Simulation summary

When Al/V co-doped orthorhombic Pbcn HfO$_{2}$ with 3.12% Al and 3.12% V on the cation sites (cell and ions relaxed to zero stress, single Hf$_{30}$AlVO$_{64}$ SQS cell) is calculated with r2SCAN+rVV10, the mean net Bader charge of Al is 2.60 e, the mean net Bader charge of Hf is 2.74 e, the mean net Bader charge of V is 2.39 e and the mean net Bader charge of O is -1.36 e.
When Al-doped tetragonal (P42/nmc) ZrO$_{2}$ with Al on 12.5% of cation sites and compensating vacancies on 3.12% of O sites (film constrained in plane to the (111) net of the polar phase, biaxially strained by +2%, own lowest-energy orientation, alloy modeled by one Zr$_{28}$Al$_{4}$O$_{62}$ SQS) is calculated with r2SCAN+rVV10 (remark: the tetragonal cell is distorted, and is tetragonal only on average), the mean net Bader charge of Al is 2.58 e, the mean net Bader charge of Zr is 2.69 e and the mean net Bader charge of O is -1.38 e.
We ran r2SCAN+rVV10 on zinc blende Al0.67Sc0.33N with P on 2.08% of the anion sites (stress-free, one quasi-random Al32Sc16PN47 cell) and found that its mean net Bader charge of Al is 2.48 e, its mean net Bader charge of Sc is 1.87 e, its mean net Bader charge of N is -2.27 e and its mean net Bader charge of P is -2.34 e.
We ran r2SCAN+rVV10 on zincblende AlN with 2.08% of the cations replaced by Hf and 2.08% of the anions by C (cell and ions relaxed to zero stress, single Al$_{47}$HfCN$_{47}$ SQS cell) and found that its mean net Bader charge of Al is 2.49 e, its mean net Bader charge of Hf is 2.17 e, its mean net Bader charge of N is -2.48 e and its mean net Bader charge of C is -2.66 e.
We ran r2SCAN+rVV10 on calcium and silicon co-doped Al$_{0.67}$Sc$_{0.33}$N, hexagonal BN-like polymorph with planarity enforced, 8.33% and 8.33% of cation sites respectively (cell and ions relaxed to zero stress, single Al$_{24}$Sc$_{16}$Si$_{4}$Ca$_{4}$N$_{48}$ SQS cell) and found that its mean net Bader charge of Al is 2.50 e, its mean net Bader charge of Sc is 1.88 e, its mean net Bader charge of Si is 3.08 e, its mean net Bader charge of Ca is 1.41 e and its mean net Bader charge of N is -2.25 e.
When Al/H co-doped o-HfO$_{2}$ (nonpolar Pbcn, Al on 6.25% of cation sites, H on 3.12% of anion sites) (cell and ions relaxed to zero stress, single Hf$_{30}$Al$_{2}$O$_{62}$H$_{2}$ SQS cell) is calculated with r2SCAN+rVV10, the mean net Bader charge of Al is 2.58 e, the mean net Bader charge of Hf is 2.73 e, the mean net Bader charge of O is -1.38 e and the mean net Bader charge of H is -0.66 e.
We ran r2SCAN+rVV10 on strontium and germanium co-doped AlN, hexagonal BN-like polymorph with planarity enforced, 12.5% and 12.5% of cation sites respectively (cell and ions relaxed to zero stress, single Al$_{36}$Sr$_{6}$Ge$_{6}$N$_{48}$ SQS cell) and found that its mean net Bader charge of Al is 2.50 e, its mean net Bader charge of Ge is 2.06 e, its mean net Bader charge of Sr is 1.38 e and its mean net Bader charge of N is -2.31 e.
When layered hexagonal (held flat) AlN with In on 4.17% of the cation sites and La on 4.17% of the cation sites (stress-free, one quasi-random Al44In2La2N48 cell) is calculated with r2SCAN+rVV10, the mean net Bader charge of Al is 2.52 e, the mean net Bader charge of In is 1.64 e, the mean net Bader charge of La is 1.77 e and the mean net Bader charge of N is -2.45 e.
When magnesium and silicon co-doped AlN, hexagonal BN-like polymorph with planarity enforced, 16.7% and 16.7% of cation sites respectively (-1% biaxial strain relative to the wurtzite phase's (0001) plane, one Al$_{32}$Mg$_{8}$Si$_{8}$N$_{48}$ SQS cell) is calculated with r2SCAN+rVV10, the mean net Bader charge of Al is 2.52 e, the mean net Bader charge of Mg is 1.70 e, the mean net Bader charge of Si is 3.18 e and the mean net Bader charge of N is -2.49 e.
When AlN:Zr with compensating cation vacancies, layered hexagonal with the layers fixed flat, cation-site fractions 6.25% Zr and 2.08% vacant (-1% biaxial strain relative to the wurtzite phase's (0001) plane, one Al$_{44}$Zr$_{3}$N$_{48}$ SQS cell) is calculated with r2SCAN+rVV10, the mean net Bader charge of Al is 2.52 e, the mean net Bader charge of Zr is 2.31 e and the mean net Bader charge of N is -2.46 e.
When layered hexagonal (held flat) AlN with B on 4.17% of the cation sites and Gd on 4.17% of the cation sites (stress-free, one quasi-random Al44B2Gd2N48 cell) is calculated with r2SCAN+rVV10, the mean net Bader charge of Al is 2.52 e, the mean net Bader charge of B is 2.21 e, the mean net Bader charge of Gd is 1.84 e and the mean net Bader charge of N is -2.48 e.
When rock salt Al0.67Sc0.33N with P on 4.17% of the anion sites (stress-free, one quasi-random Al32Sc16P2N46 cell) is calculated with r2SCAN+rVV10, the mean net Bader charge of Al is 2.51 e, the mean net Bader charge of Sc is 1.89 e, the mean net Bader charge of N is -2.31 e and the mean net Bader charge of P is -2.31 e.
When In/Gd co-doped zinc-blende AlN (4.17% In and 4.17% Gd, as fractions of cation sites) (cell and ions relaxed to zero stress, single Al$_{44}$In$_{2}$Gd$_{2}$N$_{48}$ SQS cell) is calculated with r2SCAN+rVV10, the mean net Bader charge of Al is 2.49 e, the mean net Bader charge of Gd is 1.85 e, the mean net Bader charge of In is 1.51 e and the mean net Bader charge of N is -2.42 e.
We ran r2SCAN+rVV10 on layered hexagonal (held flat) AlN with Sr on 8.33% of the cation sites and Zr on 8.33% of the cation sites (stress-free, one quasi-random Al40Sr4Zr4N48 cell) and found that its mean net Bader charge of Al is 2.50 e, its mean net Bader charge of Sr is 1.38 e, its mean net Bader charge of Zr is 2.33 e and its mean net Bader charge of N is -2.40 e.
We ran r2SCAN+rVV10 on Al$_{0.67}$Sc$_{0.33}$N (wurtzite), Mg content 2.08% and Si content 2.08% of cation sites (cell and ions relaxed to zero stress, single Al$_{30}$Sc$_{16}$SiMgN$_{48}$ SQS cell) and found that its mean net Bader charge of Al is 2.49 e, its mean net Bader charge of Sc is 1.88 e, its mean net Bader charge of Mg is 1.69 e, its mean net Bader charge of Si is 3.13 e and its mean net Bader charge of N is -2.28 e.
We ran r2SCAN+rVV10 on P21/c Hf$_{0.5}$Zr$_{0.5}$O$_{2}$ co-doped with 6.25% Al on the cation sublattice and 3.12% H on the anion sublattice (cell and ions relaxed to zero stress, single Hf$_{15}$Zr$_{15}$Al$_{2}$O$_{62}$H$_{2}$ SQS cell) and found that its mean net Bader charge of Al is 2.59 e, its mean net Bader charge of Hf is 2.71 e, its mean net Bader charge of Zr is 2.68 e, its mean net Bader charge of O is -1.37 e and its mean net Bader charge of H is -0.60 e.
We ran r2SCAN+rVV10 on Zn/Si co-doped zinc-blende Al$_{0.67}$Sc$_{0.33}$N (2.08% Zn and 2.08% Si, as fractions of cation sites) (cell and ions relaxed to zero stress, single Al$_{30}$Sc$_{16}$SiZnN$_{48}$ SQS cell) and found that its mean net Bader charge of Al is 2.48 e, its mean net Bader charge of Sc is 1.86 e, its mean net Bader charge of Zn is 1.04 e, its mean net Bader charge of Si is 3.12 e and its mean net Bader charge of N is -2.26 e.
We ran r2SCAN+rVV10 on Mg/Zr co-doped zinc-blende Al$_{0.75}$Sc$_{0.25}$N (2.08% Mg and 2.08% Zr, as fractions of cation sites) (cell and ions relaxed to zero stress, single Al$_{34}$Sc$_{12}$ZrMgN$_{48}$ SQS cell) and found that its mean net Bader charge of Al is 2.48 e, its mean net Bader charge of Sc is 1.86 e, its mean net Bader charge of Mg is 1.68 e, its mean net Bader charge of Zr is 2.27 e and its mean net Bader charge of N is -2.31 e.